DFT results

Formula	Space group	Case	Functional	Remark	Substitution energy [eV]
NbAs2 (niobium diarsenide)	C2/m, no. 12	Co-on-As substitution (8-fold site), 1-in-24 replacement	r2SCAN+rVV10	-	3.17
Cu2Al3	P-3m1	Zr substituting for Cu, 1 in 18	vdW-DF2	doubtful: it includes the strain energy of another functional's geometry	0.69
ScAs3S6	P2_1/m, no. 11	O-on-S substitution (site 2 of 6), 1-in-24 replacement	r2SCAN+D3(BJ)	-	-1.01
epsilon-tantalum mononitride	P-62m, no. 189	Ni-on-Ta substitution (6-fold site), 1-in-18 replacement	SevenNet-l3i5 (machine-learned potential)	-	4.15
CsRb4Br5	Immm	Ba substituting for Rb (site 2 of 2), 1 in 12	DFT (LDA)	-	0.72
Sn5Ge5Si2	P3m1	Al substituting for Ge (site 1 of 5), 1 in 15	hybrid DFT (HSE06)	doubtful	0.10
CsCaP	P4/nmm, no. 129	Sc-on-Ca substitution, 1-in-8 replacement	MACE-MPA-0 (machine-learned potential)	-	0.26
tungstenite (tungsten disulphide)	P6_3/mmc, no. 194	Sn-on-W substitution, 1-in-8 replacement	r2SCAN+rVV10	-	5.34
Ag2GeSSe2	Cmc2_1, no. 36	Sb-on-Ge substitution, 1-in-6 replacement	DFT (LDA)	doubtful: it includes the strain energy of another functional's geometry	0.56
Pt2B	P63/mmc	Ga substituting for Pt, 1 in 16	DFT (PBEsol)	-	-0.32
TaMoS4	P-6m2, no. 187	As-on-S substitution (next to 3 Mo), 1-in-16 replacement	r2SCAN+D3(BJ)	-	1.97
In7As6Sb	P1	Te substituting for As (site 5 of 6), 1 in 12	hybrid DFT (HSE06)	doubtful	0.50
Hf2ZrTaS8	Cm, no. 8	Se-on-S substitution (site 6 of 8), 1-in-16 replacement	rVV10	-	0.61
Cd7ZnS8	Amm2, no. 38	In-on-Cd substitution (site 2 of 5), 1-in-14 replacement	PBEsol+D3	doubtful: it includes the strain energy of another functional's geometry	0.68
Ta2MoSe4Te2	P3m1, no. 156	Sb-on-Te substitution (site 2 of 2), 1-in-8 replacement	hybrid DFT (HSE06)	doubtful: it includes the strain energy of another functional's geometry	1.21
Pd3Ni3In14	R3m, no. 160	Pt-on-Ni substitution, 1-in-6 replacement	mBEEF	doubtful: it includes the strain energy of another functional's geometry	-1.11